Relaxed structures from a DFT study of interstitial Zn at the perfect screw dislocation in Si (Fd-3m)

They can include metastable forms and reference structures, such as a clean host or a free molecule. Learned potentials proposed many of the starting structures, and made any amorphous part.

The defect in the dipole's cell (Si576Zn, charge +2), relaxed in r2SCAN:
577
Lattice="20.3435 -18.8596 1.9249 19.8426 18.8596 -1.9245 0 0 15.3992" pbc="T T T"
Si 28.889 9.813 -0.965
Si 13.283 8.962 -0.687
Si 26.654 9.071 -0.737
Si 13.275 6.607 -0.622
Si 15.502 9.771 -0.552
Si 24.412 13.01 -0.584
Si 17.759 5.875 -0.462
Si 24.433 5.929 -0.54
Si 19.977 6.681 -0.453
Si 19.972 9.04 -0.498
Si 22.193 9.843 -0.543
Si 15.503 12.13 -0.518
Si 22.19 12.204 -0.49
Si 17.721 12.932 -0.447
Si 17.784 3.519 -0.316
Si 17.702 15.289 -0.312
Si 19.913 16.105 -0.295
Si 15.726 0.361 -0.022
Si 22.256 0.418 -0.03
Si 39.063 0.387 0.012
Si 19.856 18.459 -0.043
Si 13.562 -0.453 0.05
Si 5.599 0.444 0.079
Si 24.642 -3.489 0.404
Si 13.497 -2.812 0.363
Si 5.486 2.789 0.361
Si 34.513 3.468 0.382
Si 32.284 2.65 0.493
Si 11.312 -3.702 0.644
Si 26.874 -2.699 0.55
Si 7.716 3.514 0.611
Si 11.303 -6.022 0.717
Si 7.709 5.889 0.708
Si 30.017 6.648 0.826
Si 29.144 -9.028 0.928
Si 29.146 -6.662 0.852
Zn 29.022 0.088 0.928
Si 30.016 9.013 0.908
Si 9.051 -6.687 1.038
Si 9.925 9.018 0.976
Si 27.782 5.919 1.129
Si 9.923 6.655 1.055
Si 31.357 -5.884 1.192
Si 27.784 3.568 1.188
Si 12.161 9.762 1.193
Si 25.543 9.851 1.228
Si 31.343 -3.501 1.3
Si 14.406 5.84 1.345
Si 25.543 12.216 1.294
Si 6.764 -2.662 1.374
Si 12.198 2.678 1.352
Si 16.627 6.642 1.439
Si 23.32 6.705 1.398
Si 16.624 9 1.387
Si 23.316 9.065 1.365
Si 18.844 9.804 1.427
Si 14.381 12.913 1.395
Si 4.547 -3.485 1.496
Si 33.582 -2.801 1.537
Si 25.571 2.785 1.517
Si 14.418 3.482 1.496
Si 21.099 5.906 1.478
Si 18.84 12.161 1.471
Si 21.056 12.967 1.457
Si 10.281 -0.55 1.605
Si 18.91 2.736 1.641
Si 21.121 3.548 1.617
Si 21.032 15.323 1.601
Si 33.464 -0.46 1.822
Si 23.378 -0.377 1.92
Si 2.2 0.419 1.904
Si 12.398 0.354 1.886
Si 18.966 0.384 1.921
Si 25.564 0.438 1.873
Si 35.692 0.359 1.916
Si 16.765 -0.433 1.964
Si 6.678 -0.337 2.026
Si 19.16 -16.119 2.184
Si 21.37 -15.303 2.204
Si 21.28 -3.534 2.217
Si 16.824 -2.788 2.193
Si 21.35 -12.946 2.338
Si 19.088 -6.697 2.344
Si 14.612 -3.591 2.293
Si 23.493 -2.721 2.272
Si 35.648 2.704 2.26
Si 4.361 3.579 2.286
Si 16.877 -12.222 2.373
Si 23.567 -12.142 2.414
Si 16.872 -9.861 2.426
Si 23.568 -9.782 2.447
Si 19.095 -9.057 2.387
Si 14.625 -5.948 2.424
Si 21.307 -5.892 2.359
Si 14.651 -13.027 2.458
Si 25.794 -6.615 2.524
Si 10.15 -2.773 2.511
Si 12.409 -9.1 2.618
Si 25.788 -8.974 2.586
Si 12.41 -6.749 2.628
Si 28.05 -3.475 2.614
Si 31.15 3.463 2.554
Si 28.032 -5.848 2.719
Si 8.81 2.871 2.656
Si 31.146 5.833 2.685
Si 8.709 0.565 2.932
Si 28.893 9.818 2.887
Si 7.933 -5.867 3.028
Si 11.055 5.85 3.045
Si 32.509 -6.746 3.109
Si 28.908 2.825 3.091
Si 26.673 6.681 3.114
Si 26.666 9.049 3.116
Si 7.943 -3.498 3.152
Si 28.793 0.501 3.213
Si 11.056 3.484 3.186
Si 13.28 6.63 3.23
Si 13.279 8.991 3.163
Si 30.258 -2.758 3.277
Si 24.443 5.924 3.315
Si 19.968 9.034 3.349
Si 15.503 9.778 3.297
Si 22.189 9.837 3.303
Si 15.501 12.134 3.329
Si 24.407 13.001 3.254
Si 17.752 5.869 3.385
Si 19.971 6.675 3.393
Si 22.187 12.197 3.356
Si 17.719 12.939 3.402
Si 34.712 -3.591 3.454
Si 3.396 -2.716 3.475
Si 15.558 2.696 3.475
Si 17.773 3.511 3.528
Si 24.463 3.567 3.45
Si 17.7 15.296 3.537
Si 36.925 -2.785 3.552
Si 22.248 2.766 3.558
Si 19.909 16.108 3.557
Si 3.247 -0.375 3.818
Si 26.714 -0.361 3.834
Si 36.879 -0.431 3.785
Si 15.593 0.353 3.838
Si 22.303 0.414 3.831
Si 39.085 0.385 3.833
Si 19.845 18.46 3.825
Si 13.369 -0.46 3.934
Si 20.107 -0.402 3.859
Si 5.409 0.44 3.894
Si 32.502 0.355 3.884
Si 22.496 -16.089 4.104
Si 18.025 -15.346 4.137
Si 17.948 -3.569 4.132
Si 20.16 -2.755 4.114
Si 13.483 -2.805 4.212
Si 5.473 2.799 4.212
Si 18.004 -12.988 4.278
Si 24.688 -12.926 4.34
Si 20.225 -12.181 4.271
Si 20.219 -9.821 4.314
Si 15.751 -6.728 4.335
Si 22.436 -6.658 4.308
Si 17.97 -5.926 4.264
Si 24.632 -3.494 4.262
Si 34.523 3.486 4.25
Si 13.534 -12.251 4.432
Si 15.753 -9.088 4.367
Si 22.441 -9.018 4.359
Si 24.657 -5.855 4.41
Si 26.849 -2.689 4.405
Si 30.438 -0.596 4.352
Si 32.304 2.678 4.389
Si 26.91 -12.144 4.512
Si 13.534 -9.895 4.499
Si 26.911 -9.788 4.526
Si 11.252 -3.53 4.458
Si 7.657 3.688 4.497
Si 11.262 -5.906 4.552
Si 7.668 6.008 4.573
Si 29.152 -6.683 4.704
Si 30.018 6.646 4.678
Si 29.14 -9.041 4.774
Si 9.93 9.026 4.828
Si 30.017 9.01 4.755
Si 9.047 -6.676 4.893
Si 9.92 6.668 4.901
Si 31.409 -6.037 5.031
Si 27.796 5.892 5.02
Si 31.425 -3.722 5.119
Si 27.806 3.524 5.117
Si 12.165 9.759 5.071
Si 25.534 9.859 5.063
Si 25.531 12.218 5.138
Si 6.771 -2.694 5.193
Si 12.206 2.648 5.228
Si 14.404 5.829 5.192
Si 23.315 6.704 5.244
Si 16.624 8.999 5.235
Si 23.312 9.064 5.212
Si 4.551 -3.501 5.333
Si 14.424 3.467 5.347
Si 21.096 5.906 5.323
Si 16.624 6.639 5.288
Si 18.845 9.805 5.274
Si 18.843 12.164 5.317
Si 14.39 12.907 5.254
Si 21.062 12.972 5.303
Si 33.605 -2.813 5.39
Si 25.578 2.783 5.386
Si 21.042 15.331 5.447
Si 8.686 0.535 5.452
Si 18.904 2.736 5.483
Si 21.117 3.548 5.46
Si 33.685 -0.452 5.706
Si 6.57 -0.37 5.73
Si 18.971 0.383 5.735
Si 25.633 0.439 5.741
Si 16.778 -0.434 5.759
Si 23.426 -0.373 5.792
Si 2.203 0.419 5.8
Si 35.847 0.36 5.774
Si 12.287 0.323 5.877
Si 19.164 -16.123 6.025
Si 21.375 -15.312 6.048
Si 16.82 -2.786 6.032
Si 14.609 -3.594 6.137
Si 21.285 -3.529 6.074
Si 23.499 -2.718 6.133
Si 35.681 2.701 6.107
Si 4.358 3.578 6.141
Si 21.353 -12.954 6.185
Si 16.883 -12.213 6.227
Si 19.098 -9.051 6.24
Si 19.091 -6.693 6.199
Si 21.309 -5.887 6.212
Si 14.662 -13.017 6.323
Si 23.572 -12.153 6.263
Si 16.876 -9.854 6.279
Si 23.566 -9.795 6.297
Si 14.627 -5.95 6.264
Si 12.405 -9.093 6.441
Si 25.791 -9.014 6.432
Si 12.404 -6.734 6.43
Si 25.788 -6.652 6.37
Si 28.016 -3.514 6.44
Si 8.818 2.757 6.364
Si 31.13 3.475 6.426
Si 10.158 -2.884 6.502
Si 31.137 5.846 6.545
Si 28.015 -5.877 6.565
Si 28.888 9.816 6.732
Si 10.257 -0.578 6.781
Si 30.425 -0.63 6.789
Si 7.915 -5.865 6.883
Si 11.039 5.844 6.888
Si 26.647 6.732 6.941
Si 32.518 -6.753 7.008
Si 7.912 -3.499 7.028
Si 30.273 -2.936 6.979
Si 28.921 2.744 7.049
Si 11.025 3.477 7.009
Si 13.287 8.955 7.014
Si 26.652 9.08 6.953
Si 13.277 6.602 7.078
Si 15.504 9.768 7.149
Si 24.409 13.014 7.105
Si 17.757 5.877 7.234
Si 24.433 5.93 7.162
Si 19.974 6.683 7.24
Si 19.97 9.042 7.198
Si 22.191 9.845 7.151
Si 15.508 12.126 7.182
Si 22.188 12.206 7.207
Si 34.725 -3.598 7.306
Si 3.414 -2.714 7.315
Si 15.572 2.705 7.331
Si 24.447 3.573 7.302
Si 17.725 12.931 7.253
Si 36.933 -2.787 7.41
Si 22.234 2.769 7.404
Si 17.782 3.521 7.378
Si 17.708 15.287 7.389
Si 19.917 16.105 7.405
Si 32.446 0.317 7.603
Si 13.558 -0.453 7.744
Si 3.375 -0.371 7.677
Si 20.067 -0.4 7.7
Si 36.908 -0.436 7.678
Si 15.721 0.362 7.668
Si 22.269 0.416 7.666
Si 39.086 0.388 7.703
Si 19.863 18.458 7.658
Si 26.673 -0.369 7.752
Si 5.598 0.444 7.777
Si 22.492 -16.087 7.962
Si 18.045 -15.338 7.984
Si 17.938 -3.563 7.979
Si 20.148 -2.753 7.962
Si 28.803 0.532 8.001
Si 18.016 -12.982 8.127
Si 20.233 -12.177 8.117
Si 17.962 -5.921 8.114
Si 24.646 -3.499 8.112
Si 13.496 -2.812 8.061
Si 5.485 2.789 8.06
Si 34.532 3.471 8.087
Si 24.69 -12.925 8.2
Si 20.224 -9.819 8.163
Si 15.75 -9.083 8.218
Si 22.444 -9.016 8.207
Si 15.742 -6.724 8.187
Si 22.439 -6.658 8.158
Si 32.315 2.649 8.208
Si 13.526 -12.232 8.285
Si 13.522 -9.867 8.347
Si 24.661 -5.858 8.255
Si 11.312 -3.702 8.342
Si 26.868 -2.695 8.265
Si 7.715 3.512 8.311
Si 26.904 -12.127 8.411
Si 26.909 -9.776 8.405
Si 11.303 -6.021 8.415
Si 7.708 5.886 8.408
Si 30.014 6.673 8.53
Si 29.145 -9.038 8.629
Si 29.151 -6.675 8.555
Si 30.018 9.031 8.609
Si 9.051 -6.685 8.735
Si 9.927 9.012 8.678
Si 27.762 6.003 8.845
Si 9.924 6.649 8.756
Si 31.381 -5.949 8.893
Si 27.754 3.679 8.913
Si 12.166 9.743 8.901
Si 25.533 9.873 8.913
Si 31.39 -3.593 8.984
Si 14.406 5.841 9.048
Si 25.538 12.231 8.985
Si 6.763 -2.662 9.072
Si 12.198 2.678 9.051
Si 16.627 6.642 9.139
Si 23.31 6.712 9.092
Si 16.625 9 9.089
Si 23.312 9.072 9.061
Si 18.845 9.804 9.127
Si 14.387 12.904 9.098
Si 4.545 -3.482 9.19
Si 33.605 -2.814 9.233
Si 25.569 2.788 9.228
Si 14.419 3.483 9.195
Si 21.092 5.91 9.173
Si 18.84 12.161 9.173
Si 21.057 12.967 9.157
Si 10.28 -0.549 9.302
Si 18.901 2.738 9.335
Si 21.111 3.552 9.31
Si 21.032 15.323 9.303
Si 33.558 -0.463 9.507
Si 23.35 -0.372 9.636
Si 2.205 0.419 9.605
Si 12.399 0.354 9.583
Si 18.952 0.385 9.605
Si 25.529 0.432 9.601
Si 35.759 0.359 9.606
Si 16.755 -0.432 9.653
Si 6.676 -0.336 9.725
Si 19.168 -16.119 9.88
Si 21.375 -15.302 9.902
Si 21.279 -3.532 9.917
Si 16.822 -2.786 9.891
Si 21.352 -12.945 10.037
Si 19.089 -6.695 10.044
Si 14.611 -3.589 9.992
Si 23.489 -2.715 9.972
Si 35.674 2.704 9.957
Si 4.362 3.578 9.987
Si 16.884 -12.219 10.074
Si 23.569 -12.142 10.113
Si 16.876 -9.858 10.127
Si 23.568 -9.782 10.148
Si 19.097 -9.054 10.087
Si 14.626 -5.944 10.122
Si 21.307 -5.889 10.059
Si 14.662 -13.024 10.161
Si 25.794 -6.619 10.224
Si 10.151 -2.771 10.21
Si 31.16 3.495 10.237
Si 12.412 -9.09 10.318
Si 25.787 -8.976 10.287
Si 12.412 -6.742 10.327
Si 28.047 -3.483 10.304
Si 28.031 -5.855 10.417
Si 8.81 2.87 10.357
Si 31.154 5.858 10.381
Si 28.836 0.568 10.513
Si 8.709 0.564 10.632
Si 28.89 9.834 10.587
Si 7.932 -5.863 10.726
Si 11.056 5.848 10.748
Si 32.521 -6.772 10.82
Si 28.912 2.886 10.758
Si 26.634 6.765 10.797
Si 26.648 9.108 10.811
Si 7.944 -3.494 10.85
Si 30.282 -2.819 10.899
Si 11.057 3.482 10.887
Si 13.281 6.628 10.936
Si 13.279 8.989 10.875
Si 24.428 5.941 11.011
Si 19.968 9.035 11.05
Si 15.504 9.776 11.001
Si 22.188 9.839 11.004
Si 15.501 12.134 11.035
Si 24.407 13.001 10.956
Si 24.438 3.582 11.14
Si 17.751 5.869 11.086
Si 19.97 6.676 11.093
Si 22.187 12.198 11.057
Si 17.718 12.938 11.106
Si 34.721 -3.598 11.156
Si 3.397 -2.718 11.175
Si 15.557 2.697 11.176
Si 17.771 3.511 11.228
Si 17.697 15.296 11.245
Si 36.932 -2.789 11.254
Si 22.227 2.776 11.253
Si 19.907 16.108 11.261
Si 3.246 -0.376 11.522
Si 20.065 -0.402 11.548
Si 36.899 -0.434 11.494
Si 26.815 -0.3 11.519
Si 15.593 0.355 11.537
Si 22.24 0.423 11.514
Si 32.584 0.378 11.519
Si 39.098 0.385 11.539
Si 19.841 18.459 11.537
Si 13.37 -0.458 11.633
Si 5.408 0.439 11.597
Si 30.503 -0.59 11.698
Si 22.497 -16.09 11.804
Si 18.043 -15.341 11.836
Si 17.945 -3.568 11.83
Si 20.154 -2.754 11.811
Si 13.484 -2.802 11.911
Si 5.473 2.799 11.913
Si 34.541 3.493 11.939
Si 18.014 -12.983 11.978
Si 24.689 -12.926 12.04
Si 20.232 -12.175 11.971
Si 20.225 -9.815 12.014
Si 15.752 -6.724 12.035
Si 22.444 -6.646 12.007
Si 17.969 -5.924 11.963
Si 24.649 -3.462 11.953
Si 13.543 -12.238 12.129
Si 15.757 -9.082 12.067
Si 22.447 -9.008 12.058
Si 24.666 -5.832 12.106
Si 26.873 -2.643 12.093
Si 32.325 2.689 12.054
Si 26.91 -12.145 12.213
Si 13.539 -9.885 12.197
Si 26.912 -9.789 12.226
Si 11.253 -3.524 12.157
Si 7.657 3.689 12.198
Si 11.263 -5.898 12.251
Si 7.669 6.008 12.273
Si 29.151 -6.685 12.401
Si 30.016 6.666 12.367
Si 29.141 -9.043 12.473
Si 9.929 9.029 12.529
Si 30.019 9.025 12.452
Si 9.047 -6.663 12.593
Si 9.92 6.67 12.601
Si 31.406 -6.034 12.724
Si 27.764 3.646 12.725
Si 27.767 5.98 12.669
Si 31.417 -3.717 12.8
Si 12.159 9.777 12.776
Si 25.53 9.869 12.778
Si 25.53 12.225 12.847
Si 6.772 -2.693 12.894
Si 12.208 2.647 12.929
Si 14.405 5.827 12.896
Si 23.309 6.711 12.946
Si 16.625 8.998 12.937
Si 23.31 9.069 12.914
Si 4.552 -3.501 13.035
Si 21.092 5.909 13.026
Si 16.626 6.637 12.991
Si 18.846 9.803 12.976
Si 18.844 12.163 13.02
Si 14.382 12.914 12.955
Si 21.063 12.971 13.006
Si 33.598 -2.813 13.081
Si 25.569 2.8 13.062
Si 14.426 3.465 13.051
Si 21.042 15.33 13.149
Si 8.689 0.534 13.152
Si 18.899 2.737 13.185
Si 21.109 3.552 13.163
Si 33.676 -0.451 13.39
Si 6.572 -0.37 13.431
Si 18.96 0.384 13.439
Si 25.548 0.436 13.357
Si 16.771 -0.434 13.462
Si 23.347 -0.361 13.46
Si 2.201 0.417 13.506
Si 35.841 0.36 13.472
Si 12.292 0.323 13.58
Si 19.17 -16.122 13.729
Si 21.379 -15.311 13.75
Si 16.819 -2.785 13.733
Si 14.609 -3.592 13.837
Si 21.285 -3.527 13.77
Si 23.494 -2.703 13.82
Si 35.676 2.702 13.806
Si 4.359 3.579 13.843
Si 21.356 -12.953 13.886
Si 16.888 -12.209 13.926
Si 19.1 -9.049 13.939
Si 19.091 -6.691 13.897
Si 21.31 -5.884 13.91
Si 14.668 -13.01 14.018
Si 23.574 -12.15 13.963
Si 16.879 -9.851 13.978
Si 23.568 -9.791 13.996
Si 14.628 -5.947 13.963
Si 28.408 0.551 14.046
Si 12.407 -9.084 14.139
Si 25.793 -9.008 14.129
Si 12.405 -6.728 14.129
Si 25.789 -6.644 14.065
Si 28.009 -3.505 14.112
Si 8.819 2.757 14.064
Si 31.134 3.472 14.081
Si 10.16 -2.882 14.203
Si 30.445 -0.603 14.19
Si 31.131 5.843 14.228
Si 28.015 -5.869 14.257
Si 10.26 -0.577 14.484
Si 7.916 -5.862 14.586
Si 30.248 -2.885 14.63
Si 28.884 2.804 14.572
Si 11.039 5.845 14.588
Si 26.651 6.72 14.648
Si 32.503 -6.727 14.716
Si 7.913 -3.497 14.73
Si 11.025 3.478 14.709
Si 34.707 -3.59 15.009
Si 3.415 -2.717 15.019
Si 15.575 2.703 15.034
Si 24.445 3.572 14.989
Si 36.918 -2.783 15.114
Si 22.232 2.77 15.103
Si 32.395 0.327 15.267
Si 3.377 -0.373 15.38
Si 20.058 -0.4 15.407
Si 26.63 -0.387 15.363
Si 36.875 -0.433 15.392
Si 22.492 -16.087 15.665
Si 18.043 -15.338 15.685
Si 17.939 -3.564 15.678
Si 20.15 -2.753 15.661
Si 18.015 -12.982 15.827
Si 20.233 -12.177 15.818
Si 17.962 -5.922 15.813
Si 24.691 -12.924 15.9
Si 20.225 -9.818 15.862
Si 15.749 -9.084 15.917
Si 22.446 -9.014 15.906
Si 15.742 -6.724 15.886
Si 22.441 -6.654 15.856
Si 13.522 -12.233 15.977
Si 13.52 -9.867 16.044
Si 24.664 -5.852 15.951
Si 26.905 -12.123 16.11
Si 26.909 -9.771 16.102
